## Ta5Mn3 [P-4m2]
r²SCAN results
remark: the magnetic order is undecided
largest atomic moment: 3.25 μB
magnetisation: 0.27 T
size of the spin polarisation at Fermi level: 9 %
lead of parallel spins over the best other order: -18 meV per magnetic atom

## Ta4SiC2 [Cmcm, #63]
r²SCAN results
formation energy: -0.62 eV/atom

## Ba3CaO4 [Amm2]
PBE0 results
formation energy: -2.60 eV/atom

## Ca2Cu3SbO6(10-11) surface [R-3c, #167]
r²SCAN results
remark: perhaps lowered by a distortion
surface energy: 1.17 J/m2

## Ag2HgGeTeS3 [Cm, #8]
r²SCAN+rVV10, harmonic results
root-mean-square displacement of Ag along one axis at 298 K by r2SCAN with dispersion forces: 0.2044 Å

## LuGe2(021) surface [Cmcm, #63]
r²SCAN results
surface energy: 1.07 J/m2

## dolomite (CaMg(CO3)2)
r²SCAN results
lattice thermal conductivity along a at 300 K by the Boltzmann equation in r2SCAN: 7.66 W/(m K)
lattice thermal conductivity along b at 300 K by the Boltzmann equation in r2SCAN: 7.66 W/(m K)
lattice thermal conductivity along c at 300 K by the Boltzmann equation in r2SCAN: 6.23 W/(m K)
free path beyond which half of the heat is carried at 300 K by the Boltzmann equation in r2SCAN: 17.9 nm
mean lattice thermal conductivity with one isotope of each element at 300 K by the Boltzmann equation in r2SCAN: 7.23 W/(m K)
share of the heat-carrying phonons' scattering that is by four-phonon collisions at 300 K by the Boltzmann equation in r2SCAN: 14.2 %
measured: thermal conductivity = 4.7 W/(m K) (dolomite, single crystal, in the basal plane, 298 K), thermal conductivity = 4.3 W/(m K) (dolomite, single crystal, along c, 298 K)

## AgIn2AsTe2 [I-4m2]
r²SCAN results
free path beyond which half of the heat is carried at 300 K by the Boltzmann equation in r2SCAN: 37.9 nm
share of the heat-carrying phonons' scattering that is by four-phonon collisions at 300 K by the Boltzmann equation in r2SCAN: 26.4 %